formula	case	method	remark	kH/kD for the reverse reaction at 125 °C	kH/kD for the reverse reaction at 400 °C
a Ge dangling bond (backed by three Ge) near the interface of Al2O3 on Ge(001)	0.7 Å into the Ge from interface 1, the upper (001) face of Ge against Al2O3, total charge 0, reaction: Ge-H + H′2 → Ge-H′ + HH′	r2SCAN + harmonic transition-state theory	one path at one site in one model; an end point may not be fully relaxed; more than one step, with one saddle converged; HSE06 and r2SCAN have different tops; only H's modes are counted; no tunnelling; not checked against measurements	3.0	2.4